Computed values

compound; space group; functional; magnetic moment [μB/atom]
Mo2CoB2; #71; r2SCAN; 0.00